Comparing methods with experiment: density

P4N4F8 (P21/c)
- calculated, r²SCAN+rVV10: 2.58 g/cm³
- expt.: 2.18 g/cm³ (monoclinic, high-temperature form, X-ray)
- expt.: 2.2 g/cm³ (monoclinic, high-temperature form, pycnometry)

Cs2PtCl6 (Fm-3m)
- calculated, HSE06: 3.875 g/cm³
- calculated, PBE: 3.77 g/cm³
- expt.: 4.197 g/cm³

semseyite (Pb9Sb8S21)
- calculated, HSE06: 5.634 g/cm³
- expt.: 6.03 g/cm³ (semseyite)
- expt.: 6.15 g/cm³ (semseyite, calculated from unit cell)
- expt.: 6.048 g/cm³ (semseyite, calculated from X-ray cell)
- expt.: 6.12 g/cm³ (calculated from cell, X-ray cell)

SrPt2 (Fd-3m)
- calculated, PBEsol: 13.6 g/cm³
- calculated, r²SCAN: 13.27 g/cm³
- calculated, PBE: 12.97 g/cm³
- expt.: 13.65 g/cm³ (Cu2Mg type (C15))

KAgSe (P4/nmm)
- calculated, PBEsol: 4.977 g/cm³
- calculated, vdW-DF-cx: 4.94 g/cm³
- calculated, HSE06: 4.724 g/cm³
- expt.: 4.84 g/cm³ (PbFCl type, X-ray density, X-ray diffraction)

YMn2Ge2 (I4/mmm)
- calculated, r²SCAN+rVV10: 6.4 g/cm³
- calculated, r²SCAN: 6.31 g/cm³
- calculated, PBEsol: 7.096 g/cm³
- expt.: 6.63 g/cm³ (ThCr2Si2 type, powder, 293 K, from lattice constants, neutron diffraction)

CaFeAsF (P4/nmm)
- calculated, r²SCAN: 4.79 g/cm³
- expt.: 4.89 g/cm³ (ZrCuSiAs type, single crystal, X-ray density)

stibiotantalite (TaSbO4)
- calculated, HSE06: 7.43 g/cm³
- calculated, r²SCAN: 7.49 g/cm³
- calculated, r²SCAN+rVV10: 7.63 g/cm³
- expt.: 7.53 g/cm³ (stibiotantalite)